When an inhibitor layer of 1-hexyne (bound by BuCCH + H* → C6H11*) on amorphous SiO2 with 4.1 OH/nm² (grafting density 0.7 molecules/nm², 1.45 nm² simulation cell) is calculated with r2SCAN+rVV10 (remark: one patch of a glass that a learned potential made; the slab has a lower form; this layer may not form), the van der Waals surface coverage is 0.26, the diameter of the largest opening between the molecules is 9.1 Å and the mean thickness of the molecular layer, from the surface to each molecule's top atom is 2.1 Å.